compound	space group	system	functional	remark	electron affinity χ [eV]
In2Ga2S5Se	C2	(100) surface, 9.3 Å film	r²SCAN	doubtful: the cells may differ in a second way, such as a distortion that only some of them made, so their differences needn't come from the stated change	4.45
(10-10)-oriented Ca2SnTe3 surface	P-3m1	11.6 Å film	HSE	-	2.69
Sb4S2SeTe3	Cm	two-dimensional (2D) nanosheet, 1 layer	HISS+SOC	doubtful	5.14
(1 0 0)-oriented orthorhombic CaSnO3 surface	-	5.7 Å film	r²SCAN	-	3.36
(0 1 0)-oriented Pb3SeTe2 surface	Pmmn	6.4 Å film	LDA	-	3.69
(0 0 1)-oriented ordered Rb0.8K0.2F surface	I4/m	11.1 Å film	r²SCAN	-	0.30
(0 1 0)-oriented FrZnI3 surface	Cmc2_1	7.4 Å film	HSE	-	2.23
(10-10)-oriented CsCaI3 surface	R-3c	7.5 Å film	r²SCAN	-	1.87
(1 0 0)-oriented PoGa2Se4 surface	I4/m	11.3 Å film	N12-SX	-	4.22
ordered Mg0.2Cd0.8Se	-	(010) slab, about 9 Å thick ({110} on the underlying cubic axes), with Te for the outermost Se	HSE	-	3.56
AgZnGaTe3	Cm	(010) surface, 10.8 Å film	AM05	-	3.59
CdI2-type SiS2	-	two-dimensional (2D) nanosheet, 1 layer	r²SCAN+D3(BJ)	-	4.96
Hf2Pt2S3Se5	-	Te substituting for S (site 1 of 3) in a sheet, 1 in 9	GGA-PBEsol	-	4.90
(10-10)-oriented LiAuH2 surface	R-3m	9.1 Å film	sX-LDA	-	4.00
MgCd2Se2Te	P3m1	(11-20) surface, 8.7 Å film	r²SCAN	-	3.80
(0 1 0)-oriented Hg2ZnTe3 surface	Cc	6.8 Å film	r²SCAN	-	3.87